DFT results

DD-RSH-CAM run on CaF2 [Pnma], F vacancy, site 4c at 0.48 0.25 0.84 finished: (+/0) thermodynamic transition level above the valence band edge = 10.06 eV, (+/0) thermodynamic transition level below the conduction band edge = 3.57 eV, (0/-) thermodynamic transition level above the valence band edge = 11.19 eV, (0/-) thermodynamic transition level below the conduction band edge = 2.43 eV